DFT results

At the r²SCAN's bands fitted to HSE06's (with spin-orbit coupling) level, K4ZnGa12P10 (I-43m) (temperature: 900, bands: hse06, carriers: electrons, doping: 19) shows a bandgap of the input band structure (HSE06 with SOC) of 1.53 eV.

At the DFT-r2SCAN level, Co4Ni3Cu (P-6m2) shows a V/N of 10.8 Å³/atom.

According to r²SCAN+rVV10, BaGe2Se3Te2 (I41/amd, No. 141) has a V/N of 31.6 Å³/atom.

According to phonons alone in r²SCAN, at 300 K, Al2MgSc (P4/mmm, No. 123) (spin-orbit: if heavy) has a phonon-limited electrical resistivity at 300 K (r2SCAN, including any spin-orbit correction) of 7.49 μΩ·cm and an electron mean free path λ at 300 K (r2SCAN, with any SOC correction) of 22.0 nm.

At the Boltzmann equation in r²SCAN level, IrO6Sc2 (P42/mnm, No. 136) shows a coherence fraction κ_C/(κ_P + κ_C) at 300 K from r2SCAN BTE calculations of 2.52 % and a mean relative phonon linewidth at 300 K (r2SCAN) of 1.6 %.

According to DFT-HSE06, BeSe2Zn (I-42d, No. 122) has a V/N of 19.9 Å³/atom.

At the DFT-HSE06 level, ZrTiRu4Ge2 (P4/mmm) shows a V/N of 14.3 Å³/atom.

At the Boltzmann equation in PET-MAD, on a structure that the potential relaxed and DFT didn't level, BeGeLi2 (F-43m, No. 216) (temperature: 300) shows a relative coherence contribution to the lattice thermal conductivity at 300 K (BTE, machine-learned potential) of 3.38 %, a 4ph share of the total scattering rate of heat-carrying phonons at 300 K (phonon BTE with an ML potential) of 4.7 %, a Λ_50 at 300 K (phonon BTE, MLIP) of 33.2 nm, a BTE-calculated a-axis lattice thermal conductivity κ_L at T = 300 K using a machine learning potential (MLP) of 9.04 W/mK, a κ_ph,b (300 K, MLIP + BTE) of 9.04 W/mK and a κ_ph ∥ c (300 K, BTE, ML potential) of 9.04 W/mK.